La6NiSn2 in P-62m | r2SCAN meta-GGA | DOS at EF with SOC: 0.83 per eV per atom
FeCa3Cl8 in C222, #21 | r²SCAN+U+rVV10 | on-site magnetic moment m_Fe: 3.62 μB